crystal  symmetry  theory  ΔH_mix relative to LiAlS₂ (R3m) and LiGaS₂ (R3m) [meV atom⁻¹]
Li₃AlGa₂S₆  Cm  LDA  0.662